D022 MoAl3, uniaxial strain ∥ [110]: +0.8% | PBEsol | average DOS within approximately ±0.2 eV of the Fermi level: 0.779 states/eV per atom | average Fermi velocity: 2.992 10⁵ m/s | E_strained − E_unstrained: 0.850 meV/atom | uniaxial normal stress (compression negative): 2.252 GPa
rhombohedral Co3NiSi4 (#146), uniaxial strain ∥ [1-100]: +3% | PBEsol | average DOS within approximately ±0.2 eV of the Fermi level: 0.405 states/eV per atom
orthorhombic LaNiIn2 (#65), [001]–[100] shear strain: +2.25% | LDA | average DOS within approximately ±0.2 eV of the Fermi level: 0.705 states/eV per atom
orthorhombic Fe2CoPt2Ir3 (#25) | PBEsol | average DOS within approximately ±0.2 eV of the Fermi level: 1.087 states/eV per atom | spin polarization around the Fermi energy: 6.63 % | largest single-site spin moment (m_max): 2.859 μ_B
trigonal HfTaAlC (#164) | PBE | average DOS within approximately ±0.2 eV of the Fermi level: 0.311 states/eV per atom
zinc-blende gallium bismuthide, (110) in-plane biaxial strain of -1% | PBEsol+SOC | average DOS within approximately ±0.2 eV of the Fermi level: 0.135 states/eV per atom
tetragonal HgSnSeTe (#123) | PBE | average DOS within approximately ±0.2 eV of the Fermi level: 0.343 states/eV per atom | average Fermi velocity: 7.071 10⁵ m/s
hexagonal Au2AgIn (#187) | WC | average DOS within approximately ±0.2 eV of the Fermi level: 0.286 states/eV per atom | average Fermi velocity: 10.38 10⁵ m/s
AuScAg2 (Fm-3m), on the lattice of AuScZn2 | PBE | average DOS within approximately ±0.2 eV of the Fermi level: 0.615 states/eV per atom | average Fermi velocity: 5.549 10⁵ m/s
orthorhombic Hf2NbCN2 (#44) | LDA | average DOS within approximately ±0.2 eV of the Fermi level: 0.320 states/eV per atom
tetragonal MoGeSi (#123) | PBE | average DOS within approximately ±0.2 eV of the Fermi level: 0.140 states/eV per atom
tetragonal Au2O2Se (#139) | PBE (remark: doubtful) | average DOS within approximately ±0.2 eV of the Fermi level: 0.818 states/eV per atom
cubic PtLiSi (#216), (001) in-plane biaxial strain of +3% | PBEsol | average DOS within approximately ±0.2 eV of the Fermi level: 0.441 states/eV per atom | average Fermi velocity: 8.162 10⁵ m/s | E_strained − E_unstrained: 9.048 meV/atom | mean in-plane stress σ∥ (positive = tensile): 3.465 GPa
trigonal RuMoN2 (#164) | PBEsol | average DOS within approximately ±0.2 eV of the Fermi level: 0.821 states/eV per atom
ζ′-Ag2Ga | WC (remark: doubtful) | average DOS within approximately ±0.2 eV of the Fermi level: 0.299 states/eV per atom
rhombohedral ordered InP0.5Sb0.5 (#166) | revPBE+D3(BJ) | average DOS within approximately ±0.2 eV of the Fermi level: 0.487 states/eV per atom | average Fermi velocity: 7.809 10⁵ m/s